crystal; symmetry; case; theory; result
MgCd2Se3; C2/m; -; HSE06; smallest interatomic separation 2.751 angstrom
Ta4RhCo; P4/mcc; substitutional copper impurity at the cobalt site (Cu_Co), 1 in 4; HISS; mean density of states in a window of roughly ±0.4 eV centred on E_F 0.577 states/eV per atom
Ti5TaSb2; P-4m2; -; r2SCAN-L; calculated band-gap energy 0.00 eV
ZrTiNbN3; C2/c; (010) surface, 4.7 Å film; r2SCAN; electron work function 2.92 eV
InTe; C2/m; -; r2SCAN+D3(BJ); "G_Hill 12.99 GPa; Hill-averaged Young's modulus 32.65 GPa; Poisson's ratio (Hill) 0.256"
CoCu4Al5; C2/m; (100) surface, 20.0 Å film; HSE06; electron work function 4.05 eV
Ta3Mo5; I4mm; (100) surface, 11.2 Å film; r2SCAN; "nearest-neighbor distance averaged over all atoms 2.696 angstrom; slab thickness between the outermost nuclei 9.116 angstrom; smallest interatomic separation 2.643 angstrom"
Au5Cu7; C2/m; neutral Au vacancy (next to 5 Au and 7 Cu), 36-atom cell; LDA; mean density of states in a window of roughly ±0.4 eV centred on E_F 0.295 states/eV per atom